DFT results

HSE06 run on a-Al2O3/a-In3GaZn2O8 stack, O atom (bonded to 2 Al at 1.71 to 1.75 Å and 1 In at 2.16 Å; 2.9 Å from the defect's centre; 0.9 Å into the amorphous In3GaZn2O8 from the interface) at an O vacancy (charge +2; 1.2 Å into the amorphous Al2O3 from the interface) in a stack (remark: one small model of the interface; includes a wider rearrangement of the stack) finished: intrinsic-atomic-orbital (IAO) charge of O (ground state) = -0.89 e
HSE06 run on a-Al2O3/a-InGa3Zn2O8 stack, O atom (bonded to 2 Al at 1.76 to 1.86 Å and 1 Ga at 1.83 Å; 3.3 Å from the defect's centre; 0.1 Å into the amorphous Al2O3 from the interface) at an O vacancy with added NH (charge 0; 0.6 Å into the amorphous Al2O3 from the interface) in a stack (remark: one small model of the interface; includes a wider rearrangement of the stack) finished: intrinsic-atomic-orbital (IAO) charge of O (ground state) = -0.88 e
HSE06 run on layer of (001)-oriented m-HfO2 with an amorphous SiO2 underlayer, O atom (bonded to 4 Hf at 2.17 to 2.24 Å; 3.1 Å from the defect's centre; 2.6 Å into the monoclinic HfO2 from the interface) at an O vacancy (charge -1; spin moment 1 μB; 0.8 Å into the monoclinic HfO2 from the interface) in a stack (remark: one small model of the interface) finished: intrinsic-atomic-orbital (IAO) charge of O (ground state) = -0.81 e
HSE06 on HSE06+D3(BJ) geometries run on a-HfO2/1L-WSe2 heterostructure, O atom (bonded to 4 Hf at 2.12 to 2.26 Å; 2.4 Å from the defect's centre; 6.5 Å into the amorphous HfO2 from the interface) at an O vacancy (charge 0; 4.2 Å into the amorphous HfO2 from the interface) in a stack (remark: one small model of the interface) finished: intrinsic-atomic-orbital (IAO) charge of O (ground state) = -0.77 e
HSE06 run on SiO2/Al0.25Ga0.75N (polar faces), O atom (bonded to 1 Si at 1.58 Å and 1 Ga at 1.80 Å with an angle of 124°; 3.1 Å from the defect's centre; 1.4 Å into the amorphous SiO2 from the interface at the N face (000-1) of Al0.25Ga0.75N) at an N dangling bond (backed by two Ga and one Al) with O in place of the N (charge 0; 1.1 Å into the Al0.25Ga0.75N from the interface at the N face (000-1) of Al0.25Ga0.75N) in a stack (remark: one small model of the interface) finished: intrinsic-atomic-orbital (IAO) charge of O (ground state) = -0.86 e
HSE06 run on SiO2/Si0.5Ge0.5(001) stack with the Si0.5Ge0.5 coherently strained to silicon, O atom (bonded to 2 Si at 1.60 to 1.63 Å with an angle of 143°; 2.6 Å from the defect's centre; 1.3 Å into the Si0.5Ge0.5 from the interface) at interstitial H (charge +1; 1.8 Å into the Si0.5Ge0.5 from the interface) in a stack (remark: one small model of the interface; the alloy is an ordered stand-in; includes a wider rearrangement of the stack) finished: intrinsic-atomic-orbital (IAO) charge of O (ground state) = -0.89 e
HSE06 run on Si4O5N2 on (001)-oriented Si, O atom (bonded to 2 Si at 1.60 to 1.61 Å with an angle of 153°; 3.2 Å from the defect's centre; 2.8 Å into the amorphous Si4O5N2 from the interface) at a Si dangling bond (backed by three Si, a model of the Pb1 centre) with added F (charge 0; 0.4 Å into the Si from the interface) in a stack (remark: one small model of the interface) finished: intrinsic-atomic-orbital (IAO) charge of O (ground state) = -0.91 e
HSE06 run on HfO2/SiO2 on Si(001), O atom (bonded to 2 Si at 1.60 to 1.65 Å with an angle of 154°; 2.5 Å from the defect's centre; at the Si/SiO2 interface at the channel's upper face) at interstitial H (charge +1; 0.9 Å into the Si from the Si/SiO2 interface at the channel's upper face) in a stack (remark: one small model of the interface) finished: intrinsic-atomic-orbital (IAO) charge of O (ground state) = -0.90 e
HSE06 run on o-Hf0.5Zr0.5O2(100) on a-SiO2, O atom (bonded to 1 O at 1.45 Å, 1 Al at 1.98 Å and 1 Zr at 2.07 Å; bonded to the added Al; 1.6 Å into the orthorhombic Hf0.5Zr0.5O2 from the interface) at an O vacancy with 2 Al in place of Hf and Zr beside it (charge +2; 1.2 Å into the orthorhombic Hf0.5Zr0.5O2 from the interface) in a stack (remark: one small model of the interface; the alloy is an ordered stand-in) finished: intrinsic-atomic-orbital (IAO) charge of O (ground state) = -0.40 e
HSE06 run on (001) silicon with a nitrided SiO2 dielectric, O atom (bonded to 2 Si at 1.64 to 1.65 Å with an angle of 127°; 2.8 Å from the defect's centre; 1.9 Å into the amorphous SiO2 from the interface) at a Si dangling bond (backed by three Si) with added OH (charge 0; 0.1 Å into the Si from the interface) in a stack (remark: one small model of the interface) finished: intrinsic-atomic-orbital (IAO) charge of O (ground state) = -0.91 e
HSE06 run on a-SiO2/a-InGaZnO4 stack, O atom (bonded to 2 O at 1.40 to 1.41 Å with an angle of 107°; bonded to the added O; 6.2 Å into the amorphous InGaZnO4 from the other interface) at interstitial O (charge +2; 6.2 Å into the amorphous InGaZnO4 from the interface) in a stack (remark: one small model of the interface; includes a wider rearrangement of the stack; an unsure alignment; atoms move off their sites) finished: intrinsic-atomic-orbital (IAO) charge of O (ground state) = -0.07 e
HSE06 run on a-HfO2/a-In2O3 stack, O atom (bonded to 1 H at 0.96 Å and 2 In at 2.17 to 2.27 Å; bonded to the added H; 2.7 Å into the amorphous In2O3 from the interface) at an In vacancy with added 3 H (charge +6; 3.0 Å into the amorphous In2O3 from the interface) in a stack (remark: one small model of the interface; includes a wider rearrangement of the stack; an unsure alignment) finished: intrinsic-atomic-orbital (IAO) charge of O (ground state) = -0.79 e